With HSE06, we obtain for the Hf3BSe3(010) surface (space group P21/m) (8.9 Å thin film) a workfunction of 4.88 eV.
With vdW-DF-C09, we obtain for substitutional Bi on the Sb site in LaPtSb (space group P63/mmc) (1 out of 8) a theoretical ε(lowest unoccupied) − ε(highest occupied) of 0.000 eV.
With r2SCAN+D3(BJ), we obtain for SbSeBr (space group P3m1) an elastic stiffness constant C44 of 9.13 GPa and a Voigt-Reuss-Hill Poisson ratio ν_VRH of 0.269.
With HSE06, we obtain for the (110) surface of Hf3ZrCo2 (space group Pmc21) (11.4 Å film) (remark: doubtful: it includes the strain energy of another functional's geometry) a surface energy per unit area of 2.21 J/m2.